formula  symmetry  system  lab value  functional  remark  result
LuPt5As  P4/mmm  -  -  OFR2  -  density of states within about 0.2 eV of the Fermi level 0.258 states/eV per atom
MnMoP2  P63/mmc  -  -  DFT-PBEsol  -  volume 13.1 Å³/atom
ZrTa3Pt2Ge4  P1  P1-ordered, unlike-pair fraction 44%  -  DFT-HSE06  doubtful: it includes the strain energy of another functional's geometry  energy relative to the Cm order -3.481 meV/atom
Ta4RuCo7  P2/m  (001) biaxial strain, ε = -1.2%  -  SevenNet-0 (machine-learned potential)  -  volume 13.0 Å³/atom
calcium selenide  P6_3/mmc  -  -  DFT-PBEsol  -  volume 25.7 Å³/atom
IrCo2Pt2  P4/n  using the IrCo2Ni2 cell parameters  -  DFT-PBEsol  -  density of states within about 0.4 eV of the Fermi level 1.220 states/eV per atom; spin polarisation near the Fermi level 0.85 %; largest spin moment on one atom 0.817 μB
orthorhombic barium metasilicate  -  (100) biaxial strain, ε = -1.2%  -  CHGNet 0.3.0 (machine-learned potential)  -  volume 16.5 Å³/atom
B2 MnPd  Pm-3m  -3% biaxial strain in the (111) plane, other dimensions held  unstrained MnPd (P4/mmm): ordered moment = 4.4 μB (for Mn, neutron diffraction)  MS1  not the ground state  density of states within about 0.2 eV of the Fermi level 0.506 states/eV per atom; spin polarisation near the Fermi level -42.52 %; largest spin moment on one atom 4.061 μB; energy relative to the unstrained cell 32.67 meV/atom; mean in-plane stress, positive in tension -13.16 GPa